Calculated properties

Crystal; Symmetry; Functional; Result
Sr₃P₂O₂S₆; No. 164; r2SCAN shifted to the HSE06 gap; "RI (long-wavelength limit) 2.04; high-frequency dielectric constant 4.18; refractive index n (λ = 589 nm) 2.11; long-wavelength birefringence 0.117; 589 nm birefringence 0.143; Abbe value 24"
Cs2KIrO6; Fm-3m; r2SCAN shifted to the HSE06 gap; "RI (long-wavelength limit) 2.47; high-frequency dielectric constant 6.10; refractive index n (λ = 589 nm) 3.29; direct absorption edge (α = 1 μm⁻¹) 1.80 eV; theoretical E_onset − E_g 0.26 eV; direct absorption edge (α = 10 μm⁻¹) 2.09 eV"
ordered GeBr₁.₅Cl₀.₅; No. 12; r2SCAN+rVV10 shifted to the HSE06 gap; "RI (long-wavelength limit) 2.25; high-frequency dielectric constant 5.08; refractive index n (λ = 589 nm) 2.38; long-wavelength birefringence 0.187; 589 nm birefringence 0.231; Abbe value 14"
Pr₃SbO₇; No. 63; r2SCAN shifted to the HSE06 gap; "RI (long-wavelength limit) 1.98; high-frequency dielectric constant 3.92; refractive index n (λ = 589 nm) 2.01; long-wavelength birefringence 0.021; 589 nm birefringence 0.023; Abbe value 40"